Within binary-encounter-Bethe (BEB) theory on Hartree-Fock orbitals with an ωB97M-V threshold, gaseous AlMe2(PH3) (name: dimethyl(phosphine)aluminium) (remark: not checked against measurements) is found to have a maximum total electron-impact ionization cross section of 14.9 Å² and an electron impact energy at maximum σ_ion of 60 eV.
Within binary-encounter-Bethe (BEB) theory on Hartree-Fock orbitals with an ωB97M-V threshold, gaseous Zr(OiPr)3 (name: triisopropoxozirconium) (remark: not checked against measurements; Hartree-Fock's electronic state may differ from DFT's) is found to have a maximum total electron-impact ionization cross section of 32.4 Å² and an electron impact energy at maximum σ_ion of 80 eV.
Within binary-encounter-Bethe (BEB) theory on Hartree-Fock orbitals with an ωB97M-V threshold, gaseous Rh(PF3)2 (name: bis(trifluorophosphine)rhodium) (remark: not checked against measurements; its ionization threshold is unsure; Hartree-Fock's electronic state may differ from DFT's) is found to have a maximum total electron-impact ionization cross section of 15.3 Å² and an electron impact energy at maximum σ_ion of 104 eV.
Within binary-encounter-Bethe (BEB) theory on Hartree-Fock orbitals with an ωB97M-V threshold, gaseous SbBr3 (name: antimony tribromide) (remark: not checked against measurements) is found to have a maximum total electron-impact ionization cross section of 15.7 Å² and an electron impact energy at maximum σ_ion of 60 eV.